Simulation summary

r2SCAN+rVV10 predicts that polar orthorhombic (Pca21) Hf0.75Zr0.25O2 with Ca on 6.25% of the cation sites and compensating vacancies on 3.12% of the O sites (stress-free, one quasi-random Hf23Zr7Ca2O62 cell, single domain, axis 1 the long one and 3 along the polarization as counted from fluorite) (remark: not checked against measurements) has a d33 of -2.0 pm/V, a d31 of -0.9 pm/V, a d32 of -2.9 pm/V, a d15 of -1.9 pm/V, a d24 of 6.5 pm/V and an effective d33,f of a film clamped by its substrate, along c of -3.22 pm/V.